Calculated properties

amorphous In-Ga-Zn-O (In:Ga:Zn = 2:1:1), O atom (bonded to 1 In and 3 Zn; 3.94 Å from the defect) at interstitial H (charge +1; as a hydroxyl; nearest metals Zn at 2.5 Å, In at 2.6 Å, In at 2.7 Å, In at 2.9 Å and In at 3.2 Å); DFT-r2SCAN (remark: not checked against measurements; a learned potential made the glass; without the cell's charged background, about 0.2 eV higher per unit of positive charge; with the core hole its sign may differ); initial-state O 1s binding-energy shift (relative to its element's mean in the defect-free film) 0.42 eV; initial-state O 1s binding-energy shift (relative to the same atom without the defect) 0.23 eV
melt-quenched amorphous InGaZnO4 (quench rate 270 K/ps), O atom (bonded to 2 In and 1 Ga; 2.94 Å from the defect) at interstitial H (charge +1; as a hydroxyl; nearest metals Ga at 2.3 Å, Ga at 2.5 Å, In at 3.2 Å, Ga at 3.4 Å and In at 3.5 Å); DFT-r2SCAN (remark: not checked against measurements; a learned potential made the glass; includes a lasting rearrangement of the glass; without the cell's charged background, about 0.2 eV higher per unit of positive charge; with the core hole its sign may differ); initial-state O 1s binding-energy shift (relative to its element's mean in the defect-free film) -0.08 eV; initial-state O 1s binding-energy shift (relative to the same atom without the defect) 0.02 eV
amorphous In-Ga-Zn-O (In:Ga:Zn = 2:1:2), O atom (bonded to 2 In and 2 Zn; 3.28 Å from the defect) at interstitial H (charge -1; as H on metal; nearest metals Ga at 1.7 Å, In at 1.9 Å, In at 3.0 Å, Ga at 3.0 Å and In at 3.2 Å); DFT-r2SCAN (remark: not checked against measurements; a learned potential made the glass; usually not the lowest form at this charge; without the cell's charged background, about 0.2 eV higher per unit of positive charge; with the core hole its sign may differ); initial-state O 1s binding-energy shift (relative to its element's mean in the defect-free film) 0.45 eV; initial-state O 1s binding-energy shift (relative to the same atom without the defect) -0.03 eV
amorphous In-Ga-Zn-O (In:Ga:Zn = 1:4:1), O atom (bonded to 1 In and 2 Ga; 3.47 Å from the defect) at an O vacancy holding two H (charge 0; as two H on metals; the missing O was bonded to 1 In and 2 Ga; nearest metals Ga at 2.1 Å, Ga at 2.4 Å, In at 2.5 Å, Ga at 2.9 Å and Ga at 3.3 Å); DFT-r2SCAN (remark: not checked against measurements; a learned potential made the glass; with the core hole its sign may differ); initial-state O 1s binding-energy shift (relative to its element's mean in the defect-free film) 0.14 eV; initial-state O 1s binding-energy shift (relative to the same atom without the defect) 0.00 eV
amorphous In-Ga-Zn-O (In:Ga:Zn = 1:3:2), O atom (bonded to 1 In, 1 Ga and 1 Zn; 3.29 Å from the defect) at an O vacancy holding two H (charge +2; as one H on metal and a hydroxyl; the missing O was bonded to 1 In, 1 Ga and 2 Zn; nearest metals Ga at 1.7 Å, Zn at 2.1 Å, Zn at 2.3 Å, In at 2.8 Å and Ga at 3.5 Å); DFT-r2SCAN (remark: not checked against measurements; a learned potential made the glass; without the cell's charged background, about 0.2 eV higher per unit of positive charge; with the core hole its sign may differ); initial-state O 1s binding-energy shift (relative to its element's mean in the defect-free film) 0.28 eV; initial-state O 1s binding-energy shift (relative to the same atom without the defect) 0.03 eV
amorphous In-Ga-Zn-O (In:Ga:Zn = 5:1:6), O atom (bonded to 3 In; 2.80 Å from the defect) at an O vacancy holding one H (charge -1; as H on metal; the missing O was bonded to 2 In and 2 Zn; nearest metals Zn at 1.8 Å, In at 2.0 Å, Zn at 2.3 Å, In at 2.7 Å and In at 3.7 Å); DFT-r2SCAN (remark: not checked against measurements; a learned potential made the glass; it may ionize in a larger cell; metals trap two of the electrons, and in HSE06 such forms are almost never as stable as charge +1; without the cell's charged background, about 0.2 eV higher per unit of positive charge; with the core hole its sign may differ); initial-state O 1s binding-energy shift (relative to its element's mean in the defect-free film) -0.33 eV; initial-state O 1s binding-energy shift (relative to the same atom without the defect) -0.31 eV
amorphous In-Ga-Zn-O (In:Ga:Zn = 4:2:3), O atom (bonded to 2 In and 2 Zn; 3.24 Å from the defect) at an O vacancy holding one H (charge +1; as H on metal; the missing O was bonded to 1 In, 1 Ga and 1 Zn; nearest metals Ga at 1.9 Å, Zn at 2.3 Å, In at 2.6 Å, Zn at 3.0 Å and In at 3.5 Å); DFT-r2SCAN (remark: not checked against measurements; a learned potential made the glass; without the cell's charged background, about 0.2 eV higher per unit of positive charge; with the core hole its sign may differ); initial-state O 1s binding-energy shift (relative to its element's mean in the defect-free film) 0.43 eV; initial-state O 1s binding-energy shift (relative to the same atom without the defect) 0.10 eV
amorphous In-Zn-O with In:Zn = 1:3, interstitial H (charge +1); DFT-r2SCAN (remark: not checked against measurements; a learned potential made the glass; without the cell's charged background, about 0.2 eV higher per unit of positive charge; with the core hole its sign may differ; some sites include a lasting rearrangement of the glass); initial-state O 1s binding-energy shift (averaged over the O other than a hydroxyl's within 4 Å of the defect, relative to the same atoms without it, mean over 15 sites) 0.07 eV; initial-state O 1s binding-energy shift (averaged over the O other than a hydroxyl's within 4 Å of the defect, relative to the same atoms without it, lowest of 15 sites) -0.11 eV; initial-state O 1s binding-energy shift (averaged over the O other than a hydroxyl's within 4 Å of the defect, relative to the same atoms without it, highest of 15 sites) 0.19 eV
amorphous In-Ga-Zn oxide (In:Ga:Zn = 2:1:3), O atom (bonded to 1 In, 1 Ga and 2 Zn; 3.46 Å from the defect) at interstitial H (charge +1; as a hydroxyl; nearest metals Zn at 2.5 Å, Zn at 2.5 Å, In at 2.7 Å, Zn at 2.7 Å and In at 3.0 Å); DFT-r2SCAN (remark: not checked against measurements; a learned potential made the glass; without the cell's charged background, about 0.2 eV higher per unit of positive charge; with the core hole its sign may differ); initial-state O 1s binding-energy shift (relative to its element's mean in the defect-free film) 0.70 eV; initial-state O 1s binding-energy shift (relative to the same atom without the defect) -0.01 eV
amorphous In-Ga-Zn oxide (In:Ga:Zn = 2:3:1), O atom (bonded to 1 In and 2 Ga; 3.07 Å from the defect) at an O vacancy holding one H (charge -1; as H on metal; the missing O was bonded to 1 In, 2 Ga and 1 Zn; nearest metals Zn at 1.5 Å, Ga at 1.8 Å, Ga at 2.1 Å, Zn at 2.6 Å and In at 3.6 Å); DFT-r2SCAN (remark: not checked against measurements; a learned potential made the glass; metals trap two of the electrons, and in HSE06 such forms are almost never as stable as charge +1; without the cell's charged background, about 0.2 eV higher per unit of positive charge; with the core hole its sign may differ); initial-state O 1s binding-energy shift (relative to its element's mean in the defect-free film) 0.14 eV; initial-state O 1s binding-energy shift (relative to the same atom without the defect) -0.10 eV
amorphous In-Ga-Zn-O (In:Ga:Zn = 3:1:1), O atom (bonded to 3 In; 2.37 Å from the defect) at interstitial H (charge -1; as a hydroxyl; nearest metals Ga at 2.3 Å, In at 2.5 Å, In at 2.5 Å, In at 2.8 Å and Ga at 2.9 Å); DFT-r2SCAN (remark: not checked against measurements; a learned potential made the glass; it may ionize in a larger cell; metals trap two of the electrons, and in HSE06 such forms are almost never as stable as charge +1; includes a lasting rearrangement of the glass; without the cell's charged background, about 0.2 eV higher per unit of positive charge; with the core hole its sign may differ); initial-state O 1s binding-energy shift (relative to its element's mean in the defect-free film) -0.59 eV; initial-state O 1s binding-energy shift (relative to the same atom without the defect) -0.31 eV
a-Ga2O3, O atom (neighbours Ga at 1.85 Å (which has 5 O), Ga at 1.87 Å (4 O), Ga at 1.92 Å (5 O)), quenched sample no. 3, free of defects; DFT-r2SCAN (remark: not checked against measurements; a learned potential made the glass); initial-state O 1s binding-energy shift (relative to its element's mean in the defect-free film) -0.17 eV
amorphous In-Ga-Zn-O (In:Ga:Zn = 4:1:1), O atom (bonded to 4 In; 3.85 Å from the defect) at interstitial H (charge -1; as a hydroxyl; nearest metals In at 2.4 Å, Zn at 2.6 Å, In at 2.8 Å, In at 2.8 Å and In at 3.1 Å); DFT-r2SCAN (remark: not checked against measurements; a learned potential made the glass; metals trap two of the electrons, and in HSE06 such forms are almost never as stable as charge +1; includes a lasting rearrangement of the glass; without the cell's charged background, about 0.2 eV higher per unit of positive charge; with the core hole its sign may differ); initial-state O 1s binding-energy shift (relative to its element's mean in the defect-free film) 0.11 eV; initial-state O 1s binding-energy shift (relative to the same atom without the defect) 0.03 eV
amorphous In-Ga-Zn-O (In:Ga:Zn = 3:1:2), O atom (bonded to 2 In and 1 Ga; 3.13 Å from the defect) at an O vacancy holding one H (charge +1; as H on metal; the missing O was bonded to 1 In and 3 Zn; nearest metals Zn at 2.0 Å, In at 2.1 Å, Zn at 2.4 Å, Zn at 2.5 Å and Zn at 3.4 Å); DFT-r2SCAN (remark: not checked against measurements; a learned potential made the glass; without the cell's charged background, about 0.2 eV higher per unit of positive charge; with the core hole its sign may differ); initial-state O 1s binding-energy shift (relative to its element's mean in the defect-free film) 0.07 eV; initial-state O 1s binding-energy shift (relative to the same atom without the defect) 0.08 eV
amorphous In-Ga-Zn-O (In:Ga:Zn = 1:1:4), O atom (bonded to 1 In and 2 Zn; to 1 In and 3 Zn without the defect; 3.51 Å from the defect) at interstitial H (charge +1; as a hydroxyl; nearest metals Zn at 2.5 Å, In at 2.6 Å, Ga at 2.7 Å, In at 2.8 Å and Zn at 2.9 Å); DFT-r2SCAN (remark: not checked against measurements; a learned potential made the glass; without the cell's charged background, about 0.2 eV higher per unit of positive charge; with the core hole its sign may differ); initial-state O 1s binding-energy shift (relative to its element's mean in the defect-free film) -0.61 eV; initial-state O 1s binding-energy shift (relative to the same atom without the defect) -0.85 eV
amorphous Ga-Zn-O with Ga:Zn = 1:1, O atom (neighbours Ga at 1.77 Å (which has 3 O), Ga at 1.80 Å (4 O); 2.88 Å from the defect) at an O vacancy holding two H (charge 0; as two H on metals; the missing O was bonded to 2 Ga and 2 Zn; nearest metals Ga at 1.9 Å, Zn at 2.3 Å, Zn at 2.7 Å, Zn at 3.0 Å and Ga at 3.0 Å); DFT-r2SCAN (remark: not checked against measurements; a learned potential made the glass; with the core hole its sign may differ); initial-state O 1s binding-energy shift (relative to its element's mean in the defect-free film) -1.04 eV; initial-state O 1s binding-energy shift (relative to the same atom without the defect) -0.83 eV
a-In2O3, O atom (bonded to 3 In; 3.52 Å from the defect) at an O vacancy (charge 0; the missing O was bonded to 4 In; nearest metals In at 1.6 Å, In at 1.8 Å, In at 2.4 Å, In at 2.5 Å and In at 3.7 Å); DFT-r2SCAN (remark: not checked against measurements; a learned potential made the glass; with the core hole its sign may differ); initial-state O 1s binding-energy shift (relative to its element's mean in the defect-free film) -0.28 eV; initial-state O 1s binding-energy shift (relative to the same atom without the defect) 0.01 eV
amorphous In-Zn oxide (In:Zn = 2:1), O atom (neighbours Zn at 2.04 Å (which has 5 O), In at 2.08 Å (5 O), In at 2.14 Å (6 O), Zn at 2.22 Å (5 O)), defect-free, quenched sample 1; DFT-r2SCAN (remark: not checked against measurements; a learned potential made the glass); initial-state O 1s binding-energy shift (relative to its element's mean in the defect-free film) -0.43 eV
amorphous In-Ga-Zn-O (In:Ga:Zn = 1:3:6), O atom (bonded to 1 In, 1 Ga and 2 Zn; 2.48 Å from the defect) at interstitial H (charge +1; as a hydroxyl; nearest metals Ga at 2.4 Å, Zn at 2.4 Å, Ga at 2.6 Å, In at 2.9 Å and Ga at 3.1 Å); DFT-r2SCAN (remark: not checked against measurements; a learned potential made the glass; without the cell's charged background, about 0.2 eV higher per unit of positive charge; with the core hole its sign may differ); initial-state O 1s binding-energy shift (relative to its element's mean in the defect-free film) 0.40 eV; initial-state O 1s binding-energy shift (relative to the same atom without the defect) 0.03 eV
amorphous In-Ga-O with In:Ga = 3:1, O atom (bonded to 3 In and 1 Ga; 3.52 Å from the defect) at an O vacancy (charge 0; the missing O was bonded to 1 In and 2 Ga; nearest metals Ga at 2.0 Å, In at 2.0 Å, Ga at 2.7 Å, Ga at 3.2 Å and In at 3.5 Å); DFT-r2SCAN (remark: not checked against measurements; a learned potential made the glass; with the core hole its sign may differ); initial-state O 1s binding-energy shift (relative to its element's mean in the defect-free film) 0.26 eV; initial-state O 1s binding-energy shift (relative to the same atom without the defect) 0.01 eV
amorphous In-Ga-Zn oxide (In:Ga:Zn = 2:2:1), O atom (bonded to 3 Ga; 3.92 Å from the defect) at interstitial H (charge +1; as a hydroxyl; nearest metals Ga at 2.3 Å, Zn at 2.5 Å, Zn at 2.9 Å, In at 3.0 Å and In at 3.1 Å); DFT-r2SCAN (remark: not checked against measurements; a learned potential made the glass; without the cell's charged background, about 0.2 eV higher per unit of positive charge; with the core hole its sign may differ); initial-state O 1s binding-energy shift (relative to its element's mean in the defect-free film) -0.02 eV; initial-state O 1s binding-energy shift (relative to the same atom without the defect) 0.24 eV
amorphous In-Ga-Zn-O (In:Ga:Zn = 3:2:1), O atom (bonded to 2 In and 1 Ga; 3.44 Å from the defect) at interstitial H (charge -1; as a hydroxyl; nearest metals In at 2.6 Å, In at 2.7 Å, In at 2.9 Å, In at 2.9 Å and Ga at 3.2 Å); DFT-r2SCAN (remark: not checked against measurements; a learned potential made the glass; it may ionize in a larger cell; metals trap two of the electrons, and in HSE06 such forms are almost never as stable as charge +1; without the cell's charged background, about 0.2 eV higher per unit of positive charge; with the core hole its sign may differ); initial-state O 1s binding-energy shift (relative to its element's mean in the defect-free film) -0.15 eV; initial-state O 1s binding-energy shift (relative to the same atom without the defect) -0.08 eV
amorphous In-Ga oxide (In:Ga = 1:1), O atom (bonded to 3 Ga; 2.53 Å from the defect) at an O vacancy holding two H (charge +2; as one H on metal and a hydroxyl; the missing O was bonded to 1 In and 2 Ga; nearest metals Ga at 1.6 Å, In at 2.1 Å, Ga at 2.7 Å, Ga at 3.0 Å and In at 3.2 Å); DFT-r2SCAN (remark: not checked against measurements; a learned potential made the glass; without the cell's charged background, about 0.2 eV higher per unit of positive charge; with the core hole its sign may differ); initial-state O 1s binding-energy shift (relative to its element's mean in the defect-free film) 0.00 eV; initial-state O 1s binding-energy shift (relative to the same atom without the defect) 0.25 eV